Calculated properties

According to r2SCAN, orthorhombic silver titanium sulfide Ag₂TiS₃ (space group Cmc2₁, no. 36) has a shear sound speed (polycrystalline) of 1.536 km/s and a Θ_D (elastic) of 183.1 K.
According to r2SCAN, Nb3W (space group Pm-3n) (+2.25% shear strain between [001] and [110]) has a DOS near E_F (about ±0.2 eV) of 1.167 states/eV per atom, an energy relative to the unstrained structure of -0.533 meV atom⁻¹ and a shear stress component of -0.179 GPa.